Simulation summary

compound & symmetry & theory & remark & result \\
\hline
Ni2Ag3 & I4/mmm & SevenNet-l3i5 (machine-learned potential) & - & min. optical phonon freq. at Γ (imag. as negative) 66.55 cm⁻¹ \\
TaCrAl6 & P4/mmm & DFT-r2SCAN & doubtful & min. optical phonon freq. at Γ (imag. as negative) 140.0 cm⁻¹ \\
GaAl3BN5 & R3m & PET-OMAD-S (machine-learned potential) & - & min. optical phonon freq. at Γ (imag. as negative) 107.1 cm⁻¹ \\
TlPb2F5 & I4/mmm & DFT (LDA) & - & min. optical phonon freq. at Γ (imag. as negative) 26.39 cm⁻¹ \\
CuAlW2O8 & P-3m1 & DFT-PBEsol & - & min. optical phonon freq. at Γ (imag. as negative) -99.48 cm⁻¹; ε_∞ (isotropic average) 4.432; energy at which optical absorption first reaches 10 per micrometre 2.037 eV; reflectance R at λ = 589 nm 23.40 %; refractive index n (λ = 589 nm) 2.708; optical constant k at λ = 589 nm 0.626 \\
Ag8Zr & I4/mmm & DFT-PBEsol & - & min. optical phonon freq. at Γ (imag. as negative) 87.12 cm⁻¹ \\
Rh7Ag & Fm-3m & DFT-HSE06 & - & min. optical phonon freq. at Γ (imag. as negative) 100.8 cm⁻¹ \\
HfZrMo6N8 & Fmmm & SevenNet-0 (machine-learned potential) & - & min. optical phonon freq. at Γ (imag. as negative) -201.4 cm⁻¹ \\